MgCoPtSi2 (C2/m), superlattice with 1/1 periodicity | HSE06 | DOS near EF (about ±0.4 eV): 0.299 states/eV per atom
2H-TaS2 (P63/mmc) | rSCAN | DOS near EF (about ±0.4 eV): 0.615 states/eV per atom
rutile ruthenium(IV) oxide | PBEsol | DOS near EF (about ±0.4 eV): 0.686 states/eV per atom | Voigt–Reuss–Hill shear modulus: 97.10 GPa | VRH Young's modulus: 261.6 GPa | single-crystal elastic constant C11: 314.4 GPa | single-crystal elastic constant C12: 270.9 GPa | single-crystal elastic constant C13: 217.6 GPa
Ti2GaC (R3m) | PBEsol | DOS near EF (about ±0.4 eV): 0.413 states/eV per atom
V2Ru3Ir3 (R-3m), superlattice with 1/1 periodicity | r2SCAN+SOC | DOS near EF (about ±0.4 eV): 0.799 states/eV per atom
AlYAg2 (Fm-3m) | rSCAN | DOS near EF (about ±0.4 eV): 0.376 states/eV per atom
1T-palladium ditelluride | r2SCAN+D3(BJ)+SOC | DOS near EF (about ±0.4 eV): 0.480 states/eV per atom
VMoSe2Te2 (P3m1) | MVS | DOS near EF (about ±0.4 eV): 0.300 states/eV per atom | spin polarization ratio near the Fermi energy: -1.26 % | maximum site-projected spin moment: 1.181 μ_B
SnAu (P6/mmm), superlattice with 4/4 periodicity | r2SCAN | DOS near EF (about ±0.4 eV): 0.360 states/eV per atom
CrRu2Zn2 (I4/mmm) | mBEEF | DOS near EF (about ±0.4 eV): 0.661 states/eV per atom
A15 niobium-germanium | PBEsol+SOC | DOS near EF (about ±0.4 eV): 1.134 states/eV per atom
InAu2Sb (Amm2) | PBEsol | DOS near EF (about ±0.4 eV): 0.379 states/eV per atom
Ti2ZnCdMg4 (P4/mmm), superlattice with 2/2 periodicity | HSE06 | DOS near EF (about ±0.4 eV): 0.604 states/eV per atom
NbMoNi6 (P-6m2), superlattice with 1/1 periodicity | r2SCAN+rVV10 | DOS near EF (about ±0.4 eV): 0.747 states/eV per atom
SrNiRuSiGe (Imm2), superlattice with 1/1 periodicity | r2SCAN | DOS near EF (about ±0.4 eV): 0.390 states/eV per atom
ZrSi2 (Cmcm) | r2SCAN | DOS near EF (about ±0.4 eV): 0.255 states/eV per atom